crystal; space group; system; measured; functional; remark; computed smallest direct gap [eV]
K3BO3; P63/m; -; -; DFT-r2SCAN; -; 1.841
Rb₂HfBr₆; Fm3̄m; constrained to the Rb₂HfCl₆ lattice; -; DFT-HSE06; -; 4.176
B4 magnesia; -; -; MgO (rocksalt, Fm-3m): band gap = 7.5 eV (approximate value); TM; -; 3.409
LuBrI₂; P2₁/m; under biaxial strain of -0.75% in the (010) plane; -; PBEsol+D3; -; 2.473
KGaGeSeS3; P1; -; -; DFT-HSE06; -; 3.463
KNaCdO₂; C2/m; constrained to the RbNaCdO₂ lattice; -; B3LYP; -; 2.589
ordered Mg₀.₅Hg₀.₅Se; P3m1; -; -; DFT-r2SCAN; -; 0.508
Ba₃MoO₆; C2/m; under biaxial strain of +1% in the (010) plane; -; SCAN+rVV10; -; 2.717
Sr₃Ca₃GeO₈; C2/m; -; -; DFT-r2SCAN; -; 2.612
Ba₂SrAs₂O₈; R3̄m; -; -; DFT-r2SCAN; doubtful: two programs disagree under PBEsol; 5.341
Ga2AsSb; P-4m2; +1.5% biaxial strain in the (001) plane; unstrained GaAs0.5Sb0.5 (alloy, F-43m): band gap = 0.81 eV; SCAN; doubtful: the gap is so narrow that the bands may be crossed or inverted; 0.050
PbCdSe₂; R3̄m; uniaxial ε_[0001] = +2%, ε⊥ = 0; -; r2SCANh; -; 1.569
BS; R3m; -; -; vdW-DF-cx; -; 3.075
ordered Ga₀.₅Al₀.₅P₀.₂₅As₀.₇₅; Fmm2; under biaxial strain of +0.75% in the (001) plane; -; OFR2; -; 1.421
SrZnSbH; P3m1; -; -; DFT-PBEsol; -; 1.461
BiInO₃ (bismuth indate); Pna2₁; (001)-plane biaxial strain: +2.4%, cell clamped out of plane; -; DFT-r2SCAN; -; 3.409
Ag₂ZnSiO₄; Pc; uniaxial ε_[001] = +1%, ε⊥ = 0; -; SG4; -; 0.636
alpha-beryllia; -; uniaxial ε_[0001] = -2.25%, ε⊥ = 0; unstrained BeO (P63mc): band gap = 10.5 eV (300 K, average over anisotropy); DFT (LDA); -; 7.715
C₂H₃AgClN; P2₁/m; -; -; HSE06+D3(BJ); -; 4.515
ordered In₀.₂Ga₀.₈P₀.₄As₀.₆; R3m; pressure: 3 GPa; -; DFT-HSE06; -; 1.659
Cu₃TaS₂Te₂; Cmm2; pressure: 2 GPa; -; HSE12s; -; 2.284
3R-MoSSe; R3m; +0.75% biaxial strain in the (0001) plane; -; HSE06+D3(BJ); -; 1.944
Bi₂ZrO₅; Cmc2₁; -; -; WC; -; 2.574
K₂WO₄ (potassium wolframate); I4̄2m; -; -; DFT-r2SCAN; -; 5.124